amorphous In-Ga oxide (In:Ga = 1:5), In atom (bonded to 6 O; 2.50 Å from the defect) at interstitial H (charge -1; as a hydroxyl; nearest metals Ga at 2.5 Å, In at 2.5 Å, Ga at 2.5 Å, Ga at 2.8 Å and In at 2.9 Å) / HSE06 on r2SCAN geometries (remark: such values missed their lab check, which had only other elements; a learned potential made the glass; metals trap two of the electrons, and in HSE06 such forms are almost never as stable as charge +1) / C_Q (e²qQ/h) of ¹¹⁵In -428 MHz
ferroelectric o-phase (Pca21) Hf0.5Zr0.5O2 (001) layer between two grounded W (110) contacts, 8 cation planes thick, ordered alloy, bcc W strained to fit the film, abrupt single-domain model, polarization counted from cubic fluorite, with 1/2 O added and 1/2 H added for each outermost cation at its top interface, at the top electrode / TASK on r2SCAN+rVV10 geometries (remark: the same calculation in r2SCAN+rVV10 missed its lab check; includes any change in the interface's bonding) / n-type Schottky barrier for P away from the electrode relative to P toward it 0.09 eV
dissociative (e,2e) reaction of gas-phase RuOCl4 leading to neutral RuCl4 and the O⁺ ion / PBE0-D3(BJ)//ωB97X-D3(BJ) (remark: not checked against measurements; a ground state's spin is unsure) / thermodynamic threshold energy at 0 K 16.91 eV
Lu-substituted wurtzite Al0.75Sc0.25N (4.17% cation-site substitution), fully relaxed Al34Sc12Lu2N48 supercell, one special quasi-random structure / DFT-r2SCAN (remark: not checked against measurements) / cell length a 3.248 angstrom / unit-cell edge c 5.031 angstrom
Si0.5Ge0.5(100)-(2×1), with one F on each dimer atom, etch step (*Ge)2SiF2 + HF(g) → (*Ge)SiF3 + *GeH (HF breaking the Si-Ge back bond; once the site has reacted with 1 F2), at a site where one Si atom starts bonded to F at 1.58, F at 1.59, Ge at 2.37, Ge at 2.37 Å, 1.22 nm² cell / RPBE//r2SCAN+rVV10 (remark: not checked against measurements; one random arrangement of the alloy) / adsorption energy of the unreacted molecule (negative = exothermic) -0.08 eV / energy of reaction, separated reactants to product -0.50 eV
clean Ru(0001), reaction HfCl4 → HfCl4* (between the inhibitors) at a full inhibitor layer of pivalic acid (bound by tBuCOOH → C5H9O2* + ½ H2; 3.8 per nm²), less one molecule per cell,, lateral cell area: 1.57 nm² / optB88-vdW//r2SCAN+rVV10 (remark: not checked against measurements; other bonds change too; the inhibitors move aside, over an unknown barrier) / adsorbed-product state energy with respect to the isolated reactants -2.25 eV
gaseous Bi(vinyl)3, name: trivinylbismuth / ωB97M-V//ωB97X-D3(BJ) (remark: not checked against measurements) / vertical IE 8.44 eV / IE_ad 7.96 eV
perovskite phase of BaTiO3, (111) epilayer, biaxial strain +2%, SG Cm / DFT-PBEsol (remark: not checked against measurements) / min. optical phonon freq. at Γ (20 atoms/cell, no NAC) 89 cm^-1 / highest Γ-point optical phonon frequency (20-atom cell, without LO-TO splitting) 758 cm^-1
gaseous Pb(OH)2, name: dihydroxolead / ωB97X-D3(BJ) / zero-point vibrational energy 0.701 eV / min. harmonic vib. freq. 169 cm^-1 / maximum harmonic vibrational wavenumber 3892 cm^-1
amorphous In-Zn oxide (In:Zn = 1:5), Zn atom (with a share of the trapped electrons; neighbours O at 1.97, 1.98 and 2.00 Å; nearest metal In at 2.80 Å; 4.17 Å from the defect) at interstitial H (charge -1; as a hydroxyl; nearest metals Zn at 2.4 Å, Zn at 2.4 Å, Zn at 2.6 Å, Zn at 2.8 Å and Zn at 2.9 Å) / DFT-r2SCAN (remark: such values missed their lab check; a learned potential made the glass; it may ionize in a larger cell; metals trap two of the electrons, and in HSE06 such forms are almost never as stable as charge +1; includes a lasting rearrangement of the glass) / C_Q(⁶⁷Zn) 16.3 MHz / asymmetry ηQ of the quadrupole coupling tensor 0.63
diffusion of the O vacancy along the (-111) twin boundary in monoclinic ZrO2, charge +2 / DD-PBE0 (remark: not checked against measurements; no finite-size charge correction; the two grains differ in potential) / migration energy barrier in the [101] direction 0.84 eV / activation energy for in-plane migration normal to [101] 1.05 eV / lowest-direction migration energy relative to bulk 0.10 eV
the gas-phase dissociative electron attachment e⁻ + AlCl(OMe) → AlCl⁻ + OCH3 / PBE0-D3(BJ)//ωB97X-D3(BJ) (remark: not checked against measurements) / thermodynamic threshold energy at 0 K 2.48 eV
gaseous CoH, name: cobalt monohydride / B2GP-PLYP-D3(BJ)//ωB97X-D3(BJ) (remark: not checked against measurements; a ground state's spin is unsure; spin-contaminated; an electronic state is unsure) / VDE (anion) 0.79 eV
adsorbed CH on the Al/Co-terminated (110) surface of CoAl, simulation cell of 0.91 nm² in the surface plane / optB88-vdW//rev-vdW-DF2 (remark: not checked against measurements; the program warned about an electronic state) / average formation energy per adsorbate at a coverage of 6.6 nm⁻², relative to gas-phase CH4 and H2 1.07 eV / average formation energy per adsorbate at a coverage of 8.8 nm⁻², relative to gas-phase CH4 and H2 1.25 eV / average formation energy per adsorbate at a coverage of 11.0 nm⁻², relative to gas-phase CH4 and H2 1.56 eV
amorphous In2O3, In atom (bonded to 6 O at 2.10 to 2.52 Å), defect-free, quenched sample 1 / HSE06 on r2SCAN geometries (remark: such values missed their lab check, which had only other elements; a learned potential made the glass) / C_Q (e²qQ/h) of ¹¹⁵In 285 MHz
diamond cubic silicon, nearest-neighbor In(Si)–Fe(i) pair, charge +1, spin 2, about Cs symmetry, nucleus: Fe with 9 Si at 2.41 to 2.85 Å and 1 In at 2.77 Å, part of the defect and with the most spin / DD-PBE0 on HSE06 geometries / spin density integrated over the atom's Voronoi cell 2.736 electrons
cubic tantalum (Ta) (space group Im-3m), nickel–vacancy pair moving on the tantalum sublattice, path: the lowest for long-range travel / DFT-r2SCAN / diffusion energy barrier 1.48 eV
gas-phase dissociation Ti(NMe2)2(OH)2⁺ → Ti(NMe2)2(OH)⁺ + OH / ωB97M-V//ωB97X-D3(BJ) (remark: not checked against measurements) / dissociation energy at 0 K 3.81 eV
clean Cu(111) surface versus an a-SiO2 surface with 4.1 OH groups per nm², initial uptake of bis(diethylamino)silane with no inhibitor, precursor pressure at the surface 10 Pa / transition-state theory on rev-vdW-DF2//r2SCAN+rVV10 (no better than guessing on published processes) (remark: this method missed its lab check on sticking probabilities; first steps on ideal surfaces, not a film's selectivity; one patch of a glass that a learned potential made; the reference surface relaxed to a lower form; the slab has a lower form; this approach missed its lab check on selectivity; uptake on Cu(111) may be too high) / log10[uptake rate on Cu(111) / uptake rate on SiO2] at 150 °C 0.4 / log10[uptake rate on Cu(111) / uptake rate on SiO2] at 250 °C 1.7 / log10[uptake rate on Cu(111) / uptake rate on SiO2] at 350 °C 2.7
cubic iridium (Ir) (space group Fm-3m), Sb(Ir) center / LAK + defect scattering theory / specific residual resistivity (dilute limit) 4.34 μΩ cm per at.%
dried amorphous SiO2, with strained, exposed Si and 1.4 free OH per nm², MoO2Cl2 adsorbed on a full inhibitor layer of (dimethylamino)trimethylsilane (bound by SiMe3(NMe2) → SiC3H9* + C2H6N*; 0.7 per nm²), 1.45 nm² cell / rev-vdW-DF2//r2SCAN+rVV10 (remark: not checked against measurements; one patch of a glass that a learned potential made; the slab has a lower form) / molecular adsorption energy (negative if bound) -0.75 eV
gas-phase reaction In(NEt2) → InH + EtN=CHMe / transition-state theory on ωB97M-V//PBE0-D3(BJ) (remark: not checked against measurements; the saddle lies below the separated products) / lg(k∞/s⁻¹) at T = 200 °C 0.5 / lg(k∞/s⁻¹) at T = 300 °C 2.9 / lg(k∞/s⁻¹) at T = 400 °C 4.5
gaseous As(OMe), name: methoxoarsenic / ωB97X-D3(BJ) / As–O distance 1.770 angstrom
surface-bound CHNH2 on aluminum-terminated θ-CuAl2(001) / optB88-vdW//rev-vdW-DF2 (remark: the same calculation in rev-vdW-DF2 missed its lab check) / E_form (ref. CH4(g), NH3(g), H2(g)) 0.25 eV